Computed values

VW₂Si₆ (space group Immm) by MACE-MPA-0 (machine-learned potential) -> formation energy -0.39 eV per atom